Calculated properties

1. Ru(0001) (clean surface), reaction Ru(EtCp)2 → C14H17Ru* + H* (by C-H scission; Ru(EtCp)2 = bis(ethylcyclopentadienyl)ruthenium), 1.01 nm² cell: optB88-vdW//r2SCAN+rVV10 (remark: r2SCAN+rVV10 missed its lab check on barriers; a higher saddle may lie on the way; crowded by its periodic images) E_TS relative to the separated reactants -1.67 eV
2. amorphous Al₂O₃ film surface with an areal OH density of 7.2/nm², reaction O-H* + MoO2Cl2 → O-MoO2Cl* + HCl at a full inhibitor layer of phenol (bound by phenol + OH* → C6H5O* + H2O; 3.6 per nm²), less one molecule per cell,, 1.11 nm² cell: rev-vdW-DF2//r2SCAN+rVV10 (remark: not checked against measurements; one patch of a glass that a learned potential made; the slab has a lower form) E_TS relative to the separated reactants 0.00 eV, activation barrier from the adsorbed state 1.04 eV, E(adsorbed products) − E(separated reactants) -0.38 eV, ΔE, separated reactants → separated products -0.03 eV
3. amorphous SiO₂ film surface with an areal OH density of 4.1/nm², reaction Ru(chd)(CO)3 → Ru(chd)(CO)2* + CO (Ru(chd)(CO)3 = tricarbonyl(1,3-cyclohexadiene)ruthenium) at a full inhibitor layer of butylphosphonic acid (bound by BuPO3H2 + OH* → PC4H10O3* + H2O; 3.4 per nm²), 1.45 nm² cell: r2SCAN+rVV10 (remark: not checked against measurements; from a constrained structure, not a true saddle; one patch of a glass that a learned potential made; the slab has a lower form) E_TS relative to the separated reactants 3.37 eV, activation barrier from the adsorbed state 4.13 eV, TS energy on the inhibited surface relative to that on the uninhibited surface, each at its best site 2.50 eV
4. amorphous Si3N4 with 4.3 NH2 and 4.3 NH per nm², reaction N-H* + TiCl4 → N-TiCl3* + HCl at a full inhibitor layer of acetylacetone (enol) (bound by Hacac + NH2* → C5H7O2* + NH3; 3.4 per nm²), less one molecule per cell,, 1.16 nm² cell: rev-vdW-DF2//r2SCAN+rVV10 (remark: not checked against measurements; its edge-sharing tetrahedra may be unusually reactive; one patch of a glass that a learned potential made; the slab has a lower form) E_TS relative to the separated reactants 1.19 eV, activation barrier from the adsorbed state 2.13 eV, E(adsorbed products) − E(separated reactants) 1.04 eV, ΔE, separated reactants → separated products 0.68 eV